Computed values

optB88-vdW run on Cu3InO2 in P2 (remark: doubtful: it includes the strain energy of another functional's geometry) finished: enthalpy of formation = -0.58 eV atom⁻¹
PET-OMat-S (machine-learned potential) run on ZnAgTi2 in I4/mmm finished: enthalpy of formation = -0.05 eV atom⁻¹